| crystal | symmetry | case | method | calculated band gap [eV] |
|---|---|---|---|---|
| Al2Sn4O11 | P-1, #2 | - | HSE06+D3(BJ) | 3.38 |
| MnFe6Ga | P-6m2, #187 | - | r2SCAN | 0.00 |
| PdAu12In6 | R-3 | (0001) surface, 8.0 Å film | HSE06 | 0.00 |
| Zr3O2Se3Te | Cm, #8 | - | HSE06+D3(BJ) | 0.00 |
| MgAg2Cu | - | (110) film, thickness ~11 Å, Li replacing the outermost Ag atoms | HSE06 | 0.00 |
| YFBr2 | P63/mmc, #194 | sheet, 2 ML | HSE12s | 5.30 |
| Ge2BiSb3Te8 | Pm, #6 | sheet, 1 monolayer | LAK | 0.59 |
| Ni2AgIn | P-3m1, #164 | - | SG4 | 0.00 |